First-principles data

compound  symmetry  method  electron weighted mobility μ_w (mobility × DOS mass^(3/2)) [cm²/Vs]  electron mobility along [001] (tetragonal) or [0001] (trigonal or hexagonal) [cm²/Vs]
BaCu₂Se₂ (barium copper selenide)  #139  PBEsol, with HSE06's band energies  39  14